Simulation summary

reaction Si2H6* → 2 SiH3* on Ru/Si-terminated CsCl-type RuSi(110) precovered with 3.1 PF3 per nm², slab area 0.97 × 10⁻¹⁴ cm² per cell / r²SCAN+rVV10//rev-vdW-DF2 (remark: the same calculation in rev-vdW-DF2 missed its lab check on clean surfaces' barriers; the barrier may be too low, as DFT didn't follow the whole path) / reverse activation barrier from the separately adsorbed products: 1.23 eV / energy of the transition state relative to the gas-phase reactant: -1.48 eV / energy of the transition state less that on the clean surface, both relative to the gas: 0.59 eV
HCOOH* → CHOH* + O* on Ru(0001) precovered with 1.3 dmpd nm⁻², 1.59 nm² cell, dmpd: 2,4-dimethylpentadienyl / optB88-vdW//rev-vdW-DF2 (remark: the same calculation in rev-vdW-DF2 missed its lab check on clean surfaces' barriers; an adsorbed state may be short-lived) / reverse activation barrier from the separately adsorbed products: 0.98 eV
AlH(CH3)2(ad) → Al(CH3)2(ad) + H(ad) on Al/Rh-terminated RhAl(110) precovered with 15.8 × 10¹⁴ Rh atoms/cm², slab area 1.01 × 10⁻¹⁴ cm² per cell / RPBE//rev-vdW-DF2 (remark: an adsorbed state may be short-lived; the top lies below the separated reactants or products) / reverse activation barrier from the separately adsorbed products: -0.09 eV
N2O* → NO* + N* on Ir(111) already carrying 7.8 × 10¹⁴ CO/cm², slab area 1.03 × 10⁻¹⁴ cm² per cell / RPBE//rev-vdW-DF2 (remark: the barrier may be too high, as the path starts above the reactants' lowest state; the layer rearranges into a higher form than its reference, and a lower one may exist) / reverse activation barrier from the separately adsorbed products: 1.36 eV / energy of the transition state relative to the gas-phase reactant: 1.66 eV / energy of the transition state less that on the clean surface, both relative to the gas: 1.07 eV
splitting of surface-bound Al(CH3)2Cl into surface-bound Al(CH3)2 and Cl on the Al/Co-terminated (110) face of CoAl already carrying 14.3 adsorbed aluminum atoms per square nanometer, slab area 0.91 × 10⁻¹⁴ cm² per cell / RPBE//rev-vdW-DF2 (remark: an adsorbed state may be short-lived; further bonds break past the saddle) / reverse activation barrier from the separately adsorbed products: 0.13 eV
CH3OH* dissociation to CH2OH* + H* on Cl/Mo(110) with 5.3 Cl atoms/nm², slab area 1.12 × 10⁻¹⁴ cm² per cell / r²SCAN+rVV10//rev-vdW-DF2 (remark: the same calculation in rev-vdW-DF2 missed its lab check on clean surfaces' barriers; the layer rearranges into a higher form than its reference, and a lower one may exist; the barrier may be too high, as the path starts above the reactants' lowest state) / reverse activation barrier from the separately adsorbed products: 1.01 eV
RhCl(CO)* → RhCl* + CO* on Rh(211) precovered with 15.0 O atoms/nm², slab area 1.07 × 10⁻¹⁴ cm² per cell / RPBE//rev-vdW-DF2 (remark: the surface itself rearranges; the layer rearranges into a higher form than its reference, and a lower one may exist; an adsorbed state may be short-lived; the search may have missed a lower arrangement of the layer) / reverse activation barrier from the separately adsorbed products: 1.23 eV
SiH2Cl2* → SiH2Cl* + Cl* on Br-precovered, Si-terminated Mo3Si(110) (7.4 Br/nm²), slab area 1.35 × 10⁻¹⁴ cm² per cell / RPBE//rev-vdW-DF2 / reverse activation barrier from the separately adsorbed products: 0.92 eV / energy of the transition state relative to the gas-phase reactant: 3.56 eV
dissociation of adsorbed Si3H8 into SiH3SiH2SiH2* and H* on Si-terminated NbSi2(10-12) bearing 7.8 CH3O per nm², slab area 1.53 × 10⁻¹⁴ cm² per cell / RPBE//rev-vdW-DF2 (remark: the surface itself rearranges; the layer rearranges into a higher form than its reference, and a lower one may exist; the barrier may be too high, as the path starts above the reactants' lowest state) / reverse activation barrier from the separately adsorbed products: 1.21 eV
reaction Ir(CH2CHCH2)(CH2CCH2)* → Ir(CH2CHCH2)* + CH2CCH2* on Si-terminated IrSi(011) (axes b < a < c) precovered with 15.3 Si per nm², slab area 1.57 × 10⁻¹⁴ cm² per cell / optB88-vdW//rev-vdW-DF2 (remark: the same calculation in rev-vdW-DF2 missed its lab check on clean surfaces' barriers; the surface itself rearranges; an adsorbed state may be short-lived; the saddle has no imaginary mode on a rigid slab; the layer is metastable; the saddle is mainly another motion than the bond's breaking) / reverse activation barrier from the separately adsorbed products: 2.55 eV
cleavage of SiH2I2* into SiH2I* and I* on CoSi(100) with Co/Si termination and 1.9 preadsorbed Cp per nm², slab area 1.56 × 10⁻¹⁴ cm² per cell / optB88-vdW//rev-vdW-DF2 (remark: the same calculation in rev-vdW-DF2 missed its lab check on clean surfaces' barriers; the barrier may be too high, as the path starts above the reactants' lowest state) / reverse activation barrier from the separately adsorbed products: 1.01 eV / energy of the transition state relative to the gas-phase reactant: -1.84 eV
the reaction SiH3CH3* → SiH2CH3* + H* on Si-terminated PtSi(011) (axes b < a < c) precovered with 7.6 F per nm², 1.58 nm² cell / rev-vdW-DF2 (remark: this method missed its lab check on clean surfaces' barriers; the surface itself rearranges; the layer rearranges into a lower form than its reference; an adsorbed state may be short-lived; the layer has a lower arrangement that the search missed; the saddle has no imaginary mode on a rigid slab; counts from the reactant's rearranged layer; the top may be too high, as its layer is in a higher form than the reactant's; may include a further rebuilding of the surface) / reverse activation barrier from the separately adsorbed products: 0.79 eV
the reaction Si2H6* → SiH3SiH2* + H* on Si-terminated CoSi2(111) precovered with 2.7 (Cp) per nm², 1.49 nm² cell / RPBE//rev-vdW-DF2 (remark: the layer rearranges into a higher form than its reference, and a lower one may exist; the barrier may be far too high, as the path may not begin at the reactant's lowest pose; the search may have missed a lower arrangement of the layer; DFT didn't follow the whole path) / reverse activation barrier from the separately adsorbed products: 1.08 eV
SiH3Cl* → SiH2Cl* + H* step on NiSi(111) with Ni/Si termination and a dmap precoverage of 1.9 nm⁻², 1.54 nm² cell, dmap: 1-dimethylamino-2-propoxide / r²SCAN+rVV10//rev-vdW-DF2 (remark: the same calculation in rev-vdW-DF2 missed its lab check on clean surfaces' barriers; the layer rearranges into a lower form than its reference; the layer has a lower arrangement that the search missed) / reverse activation barrier from the separately adsorbed products: 1.10 eV
reaction Si3H8* + Cl* → SiH3SiH2SiH2* + HCl* on Ni-terminated δ-Ni2Si(100) (axes b < a < c) precovered with 5.7 Cl per nm², slab area 1.05 × 10⁻¹⁴ cm² per cell / optB88-vdW//rev-vdW-DF2 (remark: the same calculation in rev-vdW-DF2 missed its lab check on clean surfaces' barriers; an adsorbed state may be short-lived; an adsorbate has partly split; the barrier may be too high, as the path starts above the reactants' lowest state; the layer rearranges into a higher form than its reference, and a lower one may exist; close to its periodic image, so may depend on the cell's size) / reverse activation barrier from the separately adsorbed products: 1.66 eV